DFT results

VN2S6 (R3)
functional: HSE06+D3(BJ)
DOS within ~0.2 eV of E_F: 0.311 states/eV per atom

ordered HgS0.4Se0.6 (Imm2)
functional: PBEsol
lowest zone-center optical phonon frequency (negative if imaginary): 19.08 cm-1
isotropic average of the lattice thermal conductivity tensor at 300 K: 0.883 W m-1 K-1
average lattice thermal conductivity of the isotopically pure crystal at 300 K: 0.885 W m-1 K-1

SrWS4 (I41/a), on the lattice of CaWS4
functional: PBE0+SOC
calculated minimum direct band gap: 2.676 eV

Ag2InGaSeTe3 (P1)
functional: PET-OMAD-S (machine-learned potential)
Voigt–Reuss–Hill shear modulus: 15.06 GPa
VRH Young's modulus: 40.70 GPa
largest normal-mode wavenumber at the simulation cell's Brillouin-zone center: 215.2 cm-1
enthalpy of mixing ΔH_mix from the C2 end members Ag2In2SeTe3 and Ag2Ga2SeTe3: 1.129 meV atom⁻¹
Poisson's ratio (Voigt–Reuss–Hill average): 0.351
aggregate compressional wave velocity V_P: 3.321 km/s